Simulation summary

Calculations on AlBP<sub>2</sub> (R3m, No. 160) (-1% uniaxial strain along [11-20]) with PET-OMat-S (machine-learned potential) yield a strain energy per atom of 0.873 meV atom⁻¹ and a σ<sub>uniaxial</sub> (tensile > 0) of -1.678 GPa.
With PET-OMat-S (machine-learned potential), we obtain for MgZn2O3 (I4/mmm) (-2.25% uniaxial strain along [001]) a strain energy per atom of 2.480 meV atom⁻¹ and a σ<sub>uniaxial</sub> (tensile > 0) of -3.568 GPa.
With LDA, we obtain for fluorite-type PtGa<sub>2</sub> (+2% biaxial strain in the (110) plane) (remark: doubtful) a strain energy per atom of 3.868 meV atom⁻¹.
With PET-OMat-S (machine-learned potential), we obtain for wurtzite CdS (+0.5% biaxial strain in the (0001) plane) a strain energy per atom of 0.367 meV atom⁻¹ and a ⟨σ<sub>∥</sub>⟩ (tension positive) of 0.446 GPa.
Calculations on Mg3ZnO4 (Pm-3m) (-2% biaxial strain in the (001) plane) with PBE yield a strain energy per atom of 7.675 meV atom⁻¹ and a ⟨σ<sub>∥</sub>⟩ (tension positive) of -6.385 GPa.
With WC, we obtain for Li2O (Fm-3m) (+1.5% shear strain between [001] and [110]) a strain energy per atom of 0.295 meV atom⁻¹ and a τ<sub>shear</sub> of 0.756 GPa.
With PBEsol, we obtain for InBN<sub>2</sub> (P-4m2, No. 115) (+1% biaxial strain in the (001) plane, other dimensions held) a strain energy per atom of 2.570 meV atom⁻¹ and a ⟨σ<sub>∥</sub>⟩ (tension positive) of 4.494 GPa.
With PET-OMAD-S (machine-learned potential), we obtain for C (Fd-3m, No. 227) (-1.6% biaxial strain in the (001) plane) a strain energy per atom of 10.01 meV atom⁻¹ and a ⟨σ<sub>∥</sub>⟩ (tension positive) of -18.34 GPa.
Calculations on w-BN (-2.4% biaxial strain in the (10-10) plane) with r2SCAN yield a strain energy per atom of 24.44 meV atom⁻¹ and a ⟨σ<sub>∥</sub>⟩ (tension positive) of -28.17 GPa.
Calculations on AlB<sub>2</sub>N<sub>3</sub> (I-4m2, No. 119) (+1.6% biaxial strain in the (001) plane, other dimensions held) with MACE-MPA-0+D3(BJ) (machine-learned potential) yield a strain energy per atom of 7.487 meV atom⁻¹ and a ⟨σ<sub>∥</sub>⟩ (tension positive) of 10.12 GPa.
With PBEsol, we obtain for sphalerite-type CdTe (+1% biaxial strain in the (001) plane) a strain energy per atom of 0.701 meV atom⁻¹ and a ⟨σ<sub>∥</sub>⟩ (tension positive) of 0.394 GPa.
Calculations on NiSi3P4 (I-42m) (+1% biaxial strain in the (001) plane) with LDA yield a strain energy per atom of 1.809 meV atom⁻¹ and a ⟨σ<sub>∥</sub>⟩ (tension positive) of 1.835 GPa.
Calculations on wurtzite ZnO (P6<sub>3</sub>mc, No. 186) (+2.25% uniaxial strain along [0001]) with vdW-DF-cx yield a strain energy per atom of 2.558 meV atom⁻¹ and a σ<sub>uniaxial</sub> (tensile > 0) of 3.380 GPa.
With GFN1-xTB (tight binding), we obtain for α-Sn (+3% biaxial strain in the (001) plane) a strain energy per atom of 10.89 meV atom⁻¹ and a ⟨σ<sub>∥</sub>⟩ (tension positive) of 1.679 GPa.
Calculations on ordered ZnS<sub>0.5</sub>Te<sub>0.5</sub> (P-4m2, No. 115) (+2.4% biaxial strain in the (001) plane) with Stillinger-Weber (force field) yield a strain energy per atom of 10.17 meV atom⁻¹ and a ⟨σ<sub>∥</sub>⟩ (tension positive) of 2.653 GPa.
Calculations on cubic perovskite CdCsF3 ((001) biaxial strain, ε = +2%) with r2SCAN yield a strain energy per atom of 4.709 meV atom⁻¹ and a ⟨σ<sub>∥</sub>⟩ (tension positive) of 2.387 GPa.
Calculations on Nowotny–Juza LiZnP (-1.5% uniaxial strain along [001]) with rev-vdW-DF2 yield a strain energy per atom of 1.253 meV atom⁻¹ and a σ<sub>uniaxial</sub> (tensile > 0) of -1.665 GPa.
With r2SCAN, we obtain for Zr2N2S (P-3m1) (+3% biaxial strain in the (0001) plane, other dimensions held) a strain energy per atom of 31.42 meV atom⁻¹ and a ⟨σ<sub>∥</sub>⟩ (tension positive) of 10.83 GPa.
With PBEsol, we obtain for AuIn2 (Fm-3m) (-3% biaxial strain in the (001) plane) (remark: doubtful) a strain energy per atom of 9.855 meV atom⁻¹.
Calculations on KZnAs (P6<sub>3</sub>/mmc, No. 194) (+0.5% uniaxial strain along [0001]) with PBEsol yield a strain energy per atom of 0.042 meV atom⁻¹ and a σ<sub>uniaxial</sub> (tensile > 0) of 0.203 GPa.
Calculations on ordered In<sub>0.5</sub>Ga<sub>0.5</sub>N (R3m, No. 160) (+0.5% uniaxial strain along [0001]) with PBE+D3 yield a strain energy per atom of 0.221 meV atom⁻¹ and a σ<sub>uniaxial</sub> (tensile > 0) of 1.307 GPa.
With PBEsol, we obtain for GaBAs<sub>2</sub> (P-4m2, No. 115) (+2% biaxial strain in the (001) plane) a strain energy per atom of 7.376 meV atom⁻¹ and a ⟨σ<sub>∥</sub>⟩ (tension positive) of 3.291 GPa.
With rigid-ion Morse (force field), we obtain for ordered Mg<sub>0.5</sub>Zn<sub>0.5</sub>O (R3m, No. 160) (+2.25% uniaxial strain along [11-20], other dimensions held) a strain energy per atom of 3.704 meV atom⁻¹ and a σ<sub>uniaxial</sub> (tensile > 0) of 4.366 GPa.
Calculations on zinc-blende InP (F-43m, No. 216) (-1% biaxial strain in the (110) plane) with GFN1-xTB (tight binding) yield a strain energy per atom of 1.852 meV atom⁻¹ and a ⟨σ<sub>∥</sub>⟩ (tension positive) of -1.126 GPa.